ordered AlSb0.75As0.25 (space group P-43m, cubic), Zn-on-Al substitution, substitution level 1/16 | PBEsol (remark: doubtful) | substitutional energy: 0.60 eV
GeCO4 (space group Cc, monoclinic) | rev-vdW-DF2 | me*: 0.81 m_e
Al3GaN4 (space group P-43m) | PBE | mixing enthalpy with respect to F-43m AlN and F-43m GaN: 2.029 meV per atom
Sr (space group Im-3m) | PBE | VRH Poisson's ratio: 0.279 [observed: Sr (fcc, Fm-3m): Poisson's ratio 0.28 (polycrystal)]